DFT results

[DD-RSH-CAM] C [Fd-3m, no. 227], B interstitial (B_{i}): distance from the B atom to its nearest neighbour, C (charge +1) = 1.32 Å